Nb3VRu4 (P4/mmm) by hybrid DFT (HSE06) → average DOS within approximately ±0.4 eV of the Fermi level 0.661 states/eV per atom
SrNb6Sn6 (P6/mmm), neutral Nb-on-Sn antisite (site 3 of 3), 26-atom cell by r²SCAN-L → average DOS within approximately ±0.4 eV of the Fermi level 0.625 states/eV per atom
Ga5Al3N7P (Cm), tin on the aluminum site (Sn_Al) (site 2 of 3), 1 in 6 by DFT (PBEsol) → average DOS within approximately ±0.4 eV of the Fermi level 0.067 states/eV per atom
VNi6Si (P4/mmm), platinum on the nickel site (Pt_Ni) (next to 8 Ni and 4 Si), 4.17% Pt by r²SCAN+rVV10 (remark: doubtful: the average over energy may be far from the value at the Fermi level itself, and can even change the other way) → average DOS within approximately ±0.4 eV of the Fermi level 0.780 states/eV per atom
Hf3Zr2CN4 (I4mm) by SOGGA11 → average DOS within approximately ±0.4 eV of the Fermi level 0.268 states/eV per atom
TaWMo2 (P4/mmm), neutral molybdenum-site vacancy (V_Mo), 32-atom cell by OFR2 → average DOS within approximately ±0.4 eV of the Fermi level 0.589 states/eV per atom
Cr3Si-type Nb3Si, germanium on the silicon site (Ge_Si), 1 in 8 by r²SCAN+SOC → average DOS within approximately ±0.4 eV of the Fermi level 1.013 states/eV per atom
CaCu4P2 (R-3m), silicon on the phosphorus site (Si_P), 1 in 8 by MS-PBEl → average DOS within approximately ±0.4 eV of the Fermi level 0.222 states/eV per atom
IrCuAl2 (Fm-3m) by MS-PBEl → average DOS within approximately ±0.4 eV of the Fermi level 0.369 states/eV per atom
WRh3 (P6_3/mmc), nickel on the tungsten site (Ni_W), 1 in 6 by hybrid DFT (HSE06) → average DOS within approximately ±0.4 eV of the Fermi level 0.529 states/eV per atom, spin polarisation near the Fermi level 3.22 %, M_tot per cell 1.988 μ_B, maximum spin magnetic moment on a single atom 1.537 μ_B
La2IrPd (Fm-3m) by r²SCAN+rVV10 → average DOS within approximately ±0.4 eV of the Fermi level 0.556 states/eV per atom
ordered Sn0.25Si0.75 (P3m1), neutral interstitial silicon (Si_i), 48-atom cell by hybrid DFT (HSE06) → average DOS within approximately ±0.4 eV of the Fermi level 0.063 states/eV per atom
KV5S8 (C2/m), neutral sulfur-site vacancy (v_S) (site 4 of 4), 28-atom cell by DFT (r2SCAN) → average DOS within approximately ±0.4 eV of the Fermi level 0.390 states/eV per atom, spin polarisation near the Fermi level 90.50 %, M_tot per cell 22 μ_B, maximum spin magnetic moment on a single atom 2.095 μ_B
TiRhAl5 (P4/mmm), Ir substituting for Rh, 1 in 4 by DFT-LDA → average DOS within approximately ±0.4 eV of the Fermi level 0.417 states/eV per atom
Ta2IrGa3 (P6_3/mmc), neutral iridium-site vacancy (V_Ir), 36-atom cell by r²SCAN+SOC (remark: doubtful: the average over energy may be far from the value at the Fermi level itself, and can even change the other way) → average DOS within approximately ±0.4 eV of the Fermi level 0.465 states/eV per atom
SrMg5 (P6/mmm), lead on the magnesium site (Pb_Mg) (6-fold site), 6.67% Pb by DFT-LDA → average DOS within approximately ±0.4 eV of the Fermi level 0.505 states/eV per atom
Sr3FeN3 (P63/m), neutral Fe vacancy, 28-atom cell by SOGGA → average DOS within approximately ±0.4 eV of the Fermi level 0.501 states/eV per atom, spin polarisation near the Fermi level 12.04 %, M_tot per cell 1.109 μ_B, maximum spin magnetic moment on a single atom 1.374 μ_B
Mg2LaSi2 (I4/mmm) by vdW-DF → average DOS within approximately ±0.4 eV of the Fermi level 0.435 states/eV per atom
Ba2Ag3In6 (P31m), neutral In vacancy (4-fold site), 33-atom cell by BEEF-vdW → average DOS within approximately ±0.4 eV of the Fermi level 0.549 states/eV per atom
Ti4Pd4Zn (I4/mmm), neutral palladium-site vacancy (V_Pd), 27-atom cell by vdW-DF2 → average DOS within approximately ±0.4 eV of the Fermi level 1.046 states/eV per atom
ordered Hf0.5Ti2.5CN2 (Pmm2) by DFT (PBEsol) → average DOS within approximately ±0.4 eV of the Fermi level 0.345 states/eV per atom
A15 Nb3Ge (Pm-3n), Sc substituting for Ge, 6.25% Sc by DFT (PBEsol) → average DOS within approximately ±0.4 eV of the Fermi level 1.041 states/eV per atom
ordered W0.25Mo0.75P1.5Sb0.25As0.25 (Cm) by DFT-LDA → average DOS within approximately ±0.4 eV of the Fermi level 0.227 states/eV per atom
PtAuCu6 (P4/mmm) by SOGGA → average DOS within approximately ±0.4 eV of the Fermi level 0.289 states/eV per atom